First-principles data

Within DFT-r2SCAN, AuPd6Ti in P4/mmm is found to have a R at λ = 450 nm of 67 %, a R at λ = 550 nm of 68 %, a R at λ = 633 nm of 69 % and a R at λ = 650 nm of 68 %.
Zr8C3ON3 in R-3m was studied in DFT-r2SCAN, where its R at λ = 450 nm equals 31 %, its R at λ = 550 nm equals 53 %, its R at λ = 633 nm equals 60 % and its R at λ = 650 nm equals 60 %.
Within DFT-r2SCAN, Ga2Au2Ni3 in R-3m is found to have a R at λ = 450 nm of 40 %, a R at λ = 550 nm of 54 %, a R at λ = 633 nm of 60 % and a R at λ = 650 nm of 61 %.
Zr5S2 in C2/c was studied in DFT-r2SCAN, where its R at λ = 450 nm equals 54 %, its R at λ = 550 nm equals 56 %, its R at λ = 633 nm equals 57 % and its R at λ = 650 nm equals 57 %.